{"compound": "Au4In3Sb", "space_group": "Pmm2", "system": "(111) surface", "method": "the study of adsorption in BEEF-vdW (on RPBE's structures)", "σ_BEEF-vdW(ΔE_ads(H)) [eV]": 0.12, "standard deviation σ_BEEF of the binding energy of adsorbed CO [eV]": 0.21, "Bayesian error estimate (BEEF-vdW) for the difference in hydrogen and CO adsorption energies [eV]": 0.29}
{"compound": "copper manganese arsenide (MnCuAs)", "space_group": "Pnma", "method": "the RPA on formation and cohesion (on r²SCAN's orbitals)", "cohesive energy E_coh from ACFDT-RPA [eV per atom]": 3.11}